First-principles data

formula	symmetry	case	functional	remark	result
beta-trisilicon tetranitride	-	vacant N site (Va_N), on the N site with 3 Si neighbours at a mean 1.74 Å, net spin 1 μB at charge 0 and 0 μB at charge -1, in a metastable form at charge 0	r²SCAN	-	offset ΔQ of the potential energy curve minima for charge states 0 and -1 1.64 amu^½ Å; maximum atomic displacement between charge states 0 and -1 0.23 Å
monoclinic HfO2	P21/c	N on O's site next to interstitial H, on the O site with 3 Hf neighbours at a mean 2.08 Å, net spin 1 μB at charge +1 and 0 μB at charge 0	HSE	one charge is never the lowest (negative U)	offset ΔQ of the potential energy curve minima for charge states +1 and 0 2.84 amu^½ Å; maximum atomic displacement between charge states +1 and 0 0.24 Å